bare Ta(110), MoCl5 adsorbed on a full inhibitor layer of aniline (bound by aniline → C6H6N* + ½ H2; 2.4 per nm²), less one molecule per cell,, 1.23 nm² cell by rev-vdW-DF2//r2SCAN+rVV10 (remark: not checked against measurements) => adsorption energy for molecular (undissociated) adsorption, negative if favorable -6.62 eV
bare Ru(0001) slab, HfCl4 adsorbed on a full inhibitor layer of ethanol (bound by EtOH → C2H5O* + ½ H2; 5.7 per nm²), slab cell with a surface area of 1.57 nm² by rev-vdW-DF2//r2SCAN+rVV10 (remark: not checked against measurements; it binds more strongly between the inhibitors) => adsorption energy for molecular (undissociated) adsorption, negative if favorable -0.31 eV
bare W(110), tricarbonyl(cycloheptatriene)molybdenum adsorbed on a full inhibitor layer of butylphosphonic acid (bound by BuPO3H2 → PC4H10O3* + ½ H2; 5.4 per nm²), less one molecule per cell,, 1.48 nm² cell by optB88-vdW//r2SCAN+rVV10 (remark: not checked against measurements; the reference layer relaxed to a lower form) => adsorption energy for molecular (undissociated) adsorption, negative if favorable -0.99 eV
(-111) facet of monoclinic HfO2 bearing 2.3 terminal and 2.3 bridging hydroxyl (OH) groups per square nanometer, bis(ethylcyclopentadienyl)ruthenium adsorbed on a full inhibitor layer of (dimethylamino)trimethylsilane (bound by SiMe3(NMe2) + H* → SiC3H9* + C2H7N; 3.1 per nm²), less one molecule per cell,, slab cell with a surface area of 1.31 nm² by HSE06-D3(BJ)//r2SCAN+rVV10 (remark: not checked against measurements; the reference layer relaxed to a lower form) => adsorption energy for molecular (undissociated) adsorption, negative if favorable -0.80 eV
bare Rh(111) slab, tetrakis(dimethylamido)hafnium adsorbed on a full inhibitor layer of butanethiol (bound by BuSH → C4H9S* + ½ H2; 7.0 per nm²), slab cell with a surface area of 0.99 nm² by rev-vdW-DF2//r2SCAN+rVV10 (remark: not checked against measurements; its electronic state is in doubt; r2SCAN+rVV10's magnetism here may be an artefact) => adsorption energy for molecular (undissociated) adsorption, negative if favorable -0.43 eV
bare Cu(111) slab, TiBr4 adsorbed on a full inhibitor layer of butanethiol (bound by BuSH → C4H9S* + ½ H2; 6.1 per nm²), less one molecule per cell,, slab cell with a surface area of 1.48 nm² by r2SCAN+rVV10 (remark: not checked against measurements) => adsorption energy for molecular (undissociated) adsorption, negative if favorable -0.86 eV
Al2O3 (amorphous, 7.2 surface F per nm²), tetrakis(ethylmethylamido)hafnium adsorbed, slab cell with a surface area of 2.22 nm² by r2SCAN+rVV10 (remark: not checked against measurements; includes a rearrangement of the surface; one patch of a glass that a learned potential made; the slab has a lower form) => adsorption energy for molecular (undissociated) adsorption, negative if favorable -3.14 eV
α-cristobalite SiO2(101) surface with a single-silanol density of 4.9 nm⁻², tricarbonyl(trimethylenemethane)ruthenium adsorbed on a full inhibitor layer of (dimethylamino)trimethylsilane (bound by SiMe3(NMe2) + H* → SiC3H9* + C2H7N; 2.5 per nm²), slab cell with a surface area of 1.63 nm² by optB88-vdW//r2SCAN+rVV10 (remark: not checked against measurements) => adsorption energy for molecular (undissociated) adsorption, negative if favorable -0.62 eV
rutile SnO2(110) with 4.7 nm⁻² terminal OH and 4.7 nm⁻² bridging OH, MoO2Cl2 adsorbed, slab cell with a surface area of 1.29 nm² by optB88-vdW//r2SCAN+rVV10 (remark: not checked against measurements; sensitive to the slab's thickness) => adsorption energy for molecular (undissociated) adsorption, negative if favorable -0.87 eV
Ge(100)-(2×1), with one H on each dimer atom, Mo(CO)6 adsorbed, 1.28 nm² cell by r2SCAN+rVV10 (remark: not checked against measurements) => adsorption energy for molecular (undissociated) adsorption, negative if favorable -0.45 eV
amorphous Ta2O5 with 4.7 OH per nm², carrying the product of O-H* + MoOCl4 → O-MoOCl3* + HCl, H2 adsorbed, 1.27 nm² cell by ωB97M-V//r2SCAN+rVV10 (remark: not checked against measurements; one patch of a glass that a learned potential made; the precursor's own reaction is doubtful; the slab has a lower form) => adsorption energy for molecular (undissociated) adsorption, negative if favorable -0.09 eV
O-covered TiN(111) (1 ML O in the sites the next N layer would occupy), 1/3 of the O carrying H, methoxo(methyl)bis(methylcyclopentadienyl)hafnium adsorbed, slab cell with a surface area of 1.62 nm² by r2SCAN+rVV10 (remark: not checked against measurements) => adsorption energy for molecular (undissociated) adsorption, negative if favorable -1.31 eV